First-principles data

## NaTlZn3O4 in #14
r²SCAN results
formation energy from the elements: -1.36 eV atom⁻¹

## Zn2AuInTe4 in #31
r²SCAN results
formation energy from the elements: -0.42 eV atom⁻¹

## CaY4ReIr2AlH24 in R3m
r²SCAN results
formation energy from the elements: -0.52 eV atom⁻¹

## GeSe2 in Fdd2, (001) surface
r2SCAN+rVV10 results
specific surface energy: 0.31 J/m2

## Ba3Ca2Ge2N6 in #12, (11-2) surface plane
r²SCAN results
E_vac − E_VBM: 2.44 eV

## TbReCo in Cmcm
r²SCAN results
bulk modulus K: 138 GPa

## MgSi10N14 in #11, temperature: 300
r²SCAN results
lattice contribution to the thermal conductivity at room temperature (directional average, single isotope per element, r2SCAN + BTE): 63.65 W/m·K
Γ_4ph/Γ_total of heat-carrying phonons at room temperature (r2SCAN, BTE): 3.9 %
r2SCAN BTE mean free path Λ50 at 50% thermal conductivity accumulation at room temperature: 123.9 nm

## Ni3Ga5Ge in #156, spin-orbit: if heavy
r2SCAN with the coupling to phonons results
linear specific heat coefficient γel (r2SCAN, incl. any SOC correction): 10.37 mJ/(mol K²)